{"compound": "TiIn", "space_group": "No. 123", "method": "PBEsol", "unit-cell parameter a [Å]": 2.958, "length of lattice vector c [Å]": 4.187, "ρ [g/cm³]": 7.376, "mean nearest-neighbour (NN) spacing [Å]": 2.958, "shortest In nearest-neighbour distance [Å]": 2.958, "longest In bond length in the first coordination shell [Å]": 2.959}
{"compound": "Cs2RbI3", "space_group": "I4/mmm", "system": "+1.5% uniaxial strain along [001]", "method": "MACE-MPA-0+D3(BJ) (machine-learned potential)", "wavenumber of the lowest-lying optical phonon at the Brillouin zone centre (negative if imaginary) [1/cm]": 15.72}
{"compound": "TiNiCoAl", "space_group": "P4mm", "method": "rSCAN", "magnetization M [μ_B/atom]": 0.33}
{"compound": "Li2PbNAs", "space_group": "No. 123", "system": "under biaxial strain of +0.5% in the (001) plane", "method": "PBE", "wavenumber of the lowest-lying optical phonon at the Brillouin zone centre (negative if imaginary) [1/cm]": -26.75}
{"compound": "Pt2Si3", "space_group": "P63/mmc", "system": "-2.25% biaxial strain in the (0001) plane", "method": "LAK", "mean density of states in a window of roughly ±0.2 eV centred on EF [states/eV per atom]": 0.251}
{"compound": "Ru7Rh", "space_group": "No. 38", "method": "vdW-DF2", "computed band gap [eV]": 0.00}
{"compound": "As3Sb", "space_group": "No. 6", "system": "pressurized to 1 GPa", "method": "PBEsol", "longest As bond length in the first coordination shell [Å]": 3.218, "relative volume change [%]": -1.976}
{"compound": "rock salt InN", "method": "rSCAN", "computed minimum direct band gap [eV]": 1.335, "lab value": "InN (wurtzite, P63mc): band gap = 0.69 eV (0 K)"}
{"compound": "NaCdP", "space_group": "No. 186", "method": "PET-OMAD-S (machine-learned potential)", "bulk modulus B [GPa]": 32}
{"compound": "NiCuSn2", "space_group": "No. 58", "method": "SevenNet-0 (machine-learned potential)", "volume per atom [Å^3/atom]": 18.4}
{"compound": "ordered Mg0.5Zn0.5O", "space_group": "No. 123", "system": "uniaxial ε_[110] = -2.4%, ε⊥ = 0", "method": "PBE", "strain energy per atom [meV atom⁻¹]": 5.099, "uniaxial stress σ (positive in tension) [GPa]": -6.803}
{"compound": "Na3Au", "space_group": "No. 225", "method": "PET-OMat-S (machine-learned potential)", "isotropic shear modulus μ (Hill approximation) [GPa]": 5.19, "Hill Young's modulus EH [GPa]": 14.27, "elastic stiffness c11 [GPa]": 20.51, "elastic stiffness c12 [GPa]": 18.47, "elastic stiffness c44 [GPa]": 12.82, "VRH Poisson's ratio": 0.376}
{"compound": "ordered Ga0.5Al0.5Sb", "space_group": "No. 156", "method": "PW91", "computed band gap [eV]": 0.20}
{"compound": "HfTaTiO6", "space_group": "No. 44", "method": "PBE", "ρ [g/cm³]": 8.943, "mean nearest-neighbour (NN) spacing [Å]": 2.125, "unit-cell parameter a [Å]": 3.546, "lattice constant b [Å]": 4.993, "length of lattice vector c [Å]": 10.56, "mean distance d_avg of the 8 nearest atoms from the Ta site [Å]": 2.126}
{"compound": "hexagonal close-packed Ir", "system": "(0001) in-plane biaxial strain of -3%, no out-of-plane cell relaxation", "method": "PBE", "remark": "without LO-TO splitting", "highest Γ-point phonon frequency [1/cm]": 214}
{"compound": "CaI2", "space_group": "Pnnm", "method": "PBEsol", "wavenumber of the lowest-lying optical phonon at the Brillouin zone centre (negative if imaginary) [1/cm]": 33.42, "mean clamped-ion dielectric constant": 3.990, "zero-frequency electronic refractive index (directional average)": 1.998, "lab value": "CaI2 (P-3m1): refractive index = 1.8 (at 410 nm)"}